Calculated properties

formula & space group & method & K$_0$ [GPa] \\
\hline
V3 W2 & R$\bar{3}$m, #166 & PET-OMAD-S (machine-learned potential) & 215 \\
Bi4 Se1 Te5 & C2/m, #12 & SevenNet-0+D3(BJ) (machine-learned potential) & 39 \\
BaC2N2Se2 & C2/c & PET-OMat-S (machine-learned potential) & 19 \\
In1 Rh2 Zn1 & P4/mmm, #123 & HSE06 hybrid DFT & 180 \\